| Formula | Symmetry | System | Functional | Remark | Result |
|---|---|---|---|---|---|
| SrCu2Ga3 | P6/mmm | - | PET-OMat-S (machine-learned potential) | - | volume 18.1 Å³/atom |
| CuV2O6 | P-1, no. 2 | uniaxial strain ε = +0.5% along [001] | DFT-r2SCAN | without LO-TO splitting | top optical phonon 961 cm-1 |